- 4H-SiC [P63mc], interstitial C, 4H polytype, charge -1, spin 1/2, about Cs symmetry, nucleus: C with 4 Si at 1.85 to 1.89 Å, 2.8 Å from the atom with the most spin, mean of 2 alike: DD-PBE0 on HSE06 geometries ¹³C Fermi contact term a 15.2 MHz, dipolar ¹³C hyperfine coupling constant T (A∥ = a_iso + 2T) 1.96 MHz, Voronoi spin population of the atom 0.019 electrons